B1 Fe1 Li2 O4 in #24 by r2SCAN+U => formation energy -2.18 eV/atom
intermetallic ReIr in #51 by DFT (r2SCAN) => formation energy -0.32 eV/atom